Simulation summary

Q: What does DFT-HSE06 give for Ca$_{2}$Zn$_{3}$Al (space group No. 194)?
A: The electronic DOS in a window of about ±0.4 eV centered on the Fermi energy is 0.312 states/eV per atom.

Q: What does rVV10 give for a sheet of SnHgSe2 (space group R3m) (3 layers)?
A: The cleavage energy E$_{cl}$ is 0.43 J m⁻².

Task: estimate the DFT-r2SCAN result for a neutral Si-on-Ga antisite in Ta5GaSi2 (space group I4/mcm) (32-atom cell, from the pure elements).
Answer: defect formation enthalpy ΔH$_{f}$ -0.64 eV

Task: estimate the DFT-r2SCAN result for a C-for-S substitution in TiS (space group No. 187) (1 in every 27 substituted).
Answer: a 3.256 Å, lattice parameter c 3.201 Å, average distance from the dopant site to its 6 nearest neighbors 2.298 Å and relative change in mean atomic volume -0.902 %

Task: estimate the DFT-HSE06 result for a neutral Sb vacancy (site 1 of 6) in InGa$_{5}$Sb$_{6}$ (space group No. 156) (36-atom simulation cell, with respect to the elemental phases) (remark: doubtful: it includes the strain energy of another functional's geometry).
Answer: defect formation enthalpy ΔH$_{f}$ 3.61 eV

Q: What does DFT-r2SCAN give for the (100) surface of BaLaSi$_{2}$ (space group No. 63) (6.8 Å thin film)?
A: The electron work function is 3.06 eV.

Q: What does optPBE-vdW give for the (110) surface of Ni$_{2}$CuAl (space group No. 47) (6.2 Å thin film)?
A: The specific surface energy is 1.66 J m⁻².

Q: What does DFT-r2SCAN give for the (100) surface of Pt$_{8}$In (space group No. 139) (12.6 Å thin film)?
A: The mean NN distance is 2.736 Å, the slab thickness between the outermost nuclei is 11.04 Å and the minimum interatomic distance is 2.707 Å.

Task: estimate the DFT-r2SCAN result for a neutral native O interstitial in Ca$_{4}$La$_{2}$As$_{3}$O$_{2}$ (space group No. 139) (periodic cell with 44 atoms).
Answer: maximum displacement of a host atom from its unrelaxed position 0.269 Å

Q: What does PET-OMat-S (machine-learned potential) give for Ta$_{3}$WCo$_{6}$ (space group No. 1)?
A: The VRH shear modulus G is 67.60 GPa, the polycrystalline Young's modulus (Hill) is 184.7 GPa, the max. Γ phonon freq. (computed cell) is 304.7 1/cm, the mixing energy relative to Ta$_{2}$Co$_{3}$ and W$_{2}$Co$_{3}$ in the Fdd2 structure is -2.160 meV per atom, the Poisson's ratio (Hill) is 0.366 and the longitudinal sound velocity v$_{l}$ (polycrystalline) is 4.857 km/s.

Task: estimate the DFT-HSE06 result for a neutral Sb-on-P antisite in In6P2As3Sb (space group P2/m) (24-atom cell, from the pure elements) (remark: doubtful: it includes the strain energy of another functional's geometry).
Answer: defect formation enthalpy ΔH$_{f}$ -0.03 eV

Q: What does DFT-PBEsol give for the (10$\bar{1}$0) surface of Cs$_{5}$CuAs$_{2}$ (space group No. 166) (5.3 Å thin film)?
A: The electron affinity is 0.36 eV.

Q: What does DFT-HSE06 give for the (010) surface of WInO$_{4}$ (space group No. 65) (10.5 Å thin film)?
A: The electron work function is 4.16 eV.

Task: estimate the DFT-r2SCAN result for the (11$\bar{2}$0) surface of Ba$_{2}$AuO$_{2}$I (space group No. 166) (8.7 Å thin film).
Answer: VBM depth below vacuum 3.82 eV

Q: What does DFT-r2SCAN give for Ga2AlPAs2 (space group Imm2)?
A: The formation energy from the elements is -0.54 eV atom⁻¹.

Task: estimate the vdW-DF3-opt1 result for the (010) surface of ordered InP$_{0.5}$Sb$_{0.5}$ (space group No. 8) (10.9 Å thin film).
Answer: VBM depth below vacuum 4.98 eV

Task: estimate the BEEF-vdW result for a Hg-for-Al substitution (site 1 of 2) in TiNbAl$_{2}$ (space group No. 119) (1 in every 18 substituted).
Answer: electronic DOS in a window of about ±0.4 eV centered on the Fermi energy 0.672 states/eV per atom

Q: What does optB88-vdW give for the (001) surface of HfGe (space group No. 225) (21.5 Å thin film)?
A: The specific surface energy is 1.12 J m⁻².

Q: What does DFT-HSE06 give for the (010) surface of Sr$_{2}$PtI (space group No. 11) (8.9 Å thin film)?
A: The calculated bandgap energy is 0.00 eV.

Q: What does DFT-PBEsol give for Ti$_{6}$CO$_{2}$ (space group No. 58)?
A: The volume per atom is 12.1 Å³/atom.

Q: What does DFT-r2SCAN give for the (10$\bar{1}$0) surface of HfAu$_{2}$Al (space group No. 194) (11.4 Å thin film)?
A: The mean NN distance is 2.668 Å, the slab thickness between the outermost nuclei is 9.938 Å and the minimum interatomic distance is 2.544 Å.

Task: estimate the DFT-HSE06 result for the (10$\bar{1}$0) surface of La$_{3}$Pt$_{2}$NiSn$_{3}$ (space group No. 189) (13.1 Å thin film).
Answer: electronic DOS in a window of about ±0.2 eV centered on the Fermi energy 0.406 states/eV per atom

Task: estimate the DFT-r2SCAN result for a neutral interstitial Li atom in CsMnO$_{6}$At (space group No. 149) (periodic cell with 27 atoms).
Answer: net spin magnetic moment per cell 8 μ_B and largest on-site spin moment 2.689 μ_B

Q: What does WC give for FrLi$_{2}$AgS$_{2}$ (space group No. 12)?
A: The calculated bandgap energy is 2.38 eV.